Computed values

Calculations on Mg on Si's site next to interstitial F in 4H-SiC (P63mc) (4H polytype, charge 0, spin 1/2, on the quasi-cubic site of Si, about Cs symmetry, nucleus: Si with 4 C at 1.86 to 1.93 Å and 1 Mg at 2.64 Å, 1.86 Å from the atom with the most spin) with r²SCAN on HSE06 geometries yield an atomic spin population (Voronoi partitioning) of 0.008 electrons.

With PBEsol on HSE06 geometries, we obtain for a pair made of S substituting for O and Lu substituting for Hf in monoclinic HfO2 (charge 0, spin 1/2, on the O site with 3 Hf at a mean 2.08 Å, about C1 symmetry, nucleus: Lu with 6 O at 2.14 to 2.31 Å and 1 S at 2.89 Å, part of the defect, 2.89 Å from the atom with the most spin) (remark: this charge is never the stable one) an atomic spin population (Voronoi partitioning) of 0.024 electrons.

With r²SCAN on HSE06 geometries, we obtain for a substitutional Cu impurity in Ge (at the measured lattice, charge 0, spin 1/2, about Cs symmetry, nucleus: Ge with 1 Cu at 2.36 Å and 3 Ge at 2.43 to 2.48 Å, 2.36 Å from the atom with the most spin, mean of 2 alike) (remark: probably depends on the cell's size; sensitive to the k-mesh) an atomic spin population (Voronoi partitioning) of 0.107 electrons.

With r²SCAN on HSE06 geometries, we obtain for a pair made of a substitutional Te impurity and a substitutional S impurity in Si (charge +1, spin 1/2, about Cs symmetry, nucleus: Si with 4 Si at 2.35 to 2.37 Å, 5.87 Å from the atom with the most spin, mean of 2 alike) (remark: probably depends on the cell's size; sensitive to the k-mesh) an atomic spin population (Voronoi partitioning) of 0.009 electrons.